C1 Hf1 Sb1 Ti1 (space group P$\bar{6}$m2) by r²SCAN → R at λ = 450 nm 40 %, R at λ = 550 nm 56 %, R at λ = 633 nm 56 %, R at λ = 650 nm 56 %
Y3TaN4 (space group Cmmm) by r²SCAN → density of states at the Fermi energy 0.21 per eV per atom